compound; system; theory; remark; result
In₀.₅Ga₀.₅P(001)-(2×2), H-covered; "reaction Ga(C2H5)3(g) + H* → Ga(C2H5)2* + C2H6(g) (exchange with a surface group; the molecule's C atom bonds to the surface group's H atom, and the rest of the molecule stays on the surface) at a surface P atom, one H on each dimer, 1.28 nm² cell"; r²SCAN+rVV10; one random arrangement of the alloy; "zero-point energy correction to the activation energy from the adsorbed state -0.07 eV; zero-point vibrational contribution to the energy of the activated complex, relative to the separated reactants -0.06 eV; ΔE_ZPE of adsorption, prior to reaction 0.01 eV; zero-point energy correction to the reaction energy from the separated reactants to the separated products 0.06 eV"
Ge(100)-(2×1), with one H on each dimer atom; "etch step (*Ge)2Ge(OH)2 + H2O(g) + NH3(g) → (*Ge)Ge(OH)3 + *GeH + NH3(g) (H2O breaking the Ge-Ge back bond, with NH3 as the proton's relay; once the site has reacted with 1 H2O), 1.28 nm² cell"; r²SCAN+rVV10; the saddle covers only a later part of the step; "ZPE correction to the activation energy from the adsorbed state -0.16 eV; zero-point energy difference, transition state minus isolated reactants 0.03 eV"
4H-SiC(0001), with one OH on each top Si atom; reaction O-H* + WF6 → O-WF5* + HF (first ligand exchange), 0.98 nm² cell; r²SCAN+rVV10; on the hexagonally stacked one of this polytype's two terraces; "zero-point energy correction to the activation energy from the adsorbed state -0.06 eV; zero-point vibrational contribution to the energy of the activated complex, relative to the separated reactants -0.05 eV; zero-point energy correction to the reaction energy from the separated reactants to the separated products -0.08 eV"
bixbyite-structured Y₂O₃ (111) surface without adsorbates; "etch step *Y + *OH + HF(g) → *Y-F + H2O(g) (HF turning OH into H2O; once the site has reacted with 1 HF), 1.94 nm² cell"; r²SCAN+rVV10; -; "ZPE correction to the activation energy from the adsorbed state 0.00 eV; zero-point energy difference, transition state minus isolated reactants 0.06 eV; ΔZPE_ads (before reaction) 0.06 eV; zero-point energy correction to the reaction energy from separated reactants to separated products 0.02 eV"
F-terminated α-Al₂O₃(0001) (15.3 F/nm²); "ligand transfer F* + SiCl4 → Cl* + SiFCl3, which hands Cl to a top Al atom (originally bonded to 3 O and 3 F; already with 2 Cl in place of as many F), 1.37 nm² cell"; r²SCAN+rVV10; -; "zero-point correction to the activation barrier from the adsorbed state -0.03 eV; zero-point contribution to the energy of the transition state above the separated reactants -0.02 eV; zero-point vibrational energy correction to the adsorption energy before reaction 0.01 eV"
dimerized silicon (100)-(2×1) whose dimers each carry one hydrogen atom and one OH group, the latter always on the same side of the row; "reaction O-H* + O-GaMe2* → (O)2GaMe* + CH4 (later ligand exchange; following O-H* + GaMe3 → O-GaMe2* + CH4; the grafted Ga is bonded to one O and one OH of the surface), 1.18 nm² cell"; r²SCAN+rVV10; -; "zero-point-energy contribution to the activation barrier -0.11 eV; ΔZPE (reactants → separated products) -0.03 eV"
LaF₃(0001) facet; "ligand transfer F* + AlCl(CH3)2 → CH3* + AlFCl(CH3), which hands CH3 to a top La atom (originally bonded to 9 F; already with 2 CH3 in place of as many F), 1.33 nm² cell"; r²SCAN+rVV10; -; "zero-point correction to the activation barrier from the adsorbed state -0.01 eV; zero-point contribution to the energy of the transition state above the separated reactants 0.04 eV; zero-point vibrational energy correction to the adsorption energy before reaction 0.05 eV"
bare bixbyite In2O3(111); etch step Cl2(g) → Cl (on 1 In and 1 O) + Cl (on 2 In), with the surface's In-O parted (Cl2 breaking its Cl-Cl bond), 1.78 nm² cell; r²SCAN+rVV10; -; "ZPE correction to the activation energy from the adsorbed state 0.00 eV; zero-point energy difference, transition state minus isolated reactants 0.02 eV; ΔZPE_ads (before reaction) 0.02 eV; zero-point energy correction to the reaction energy relative to the separated reactants 0.03 eV"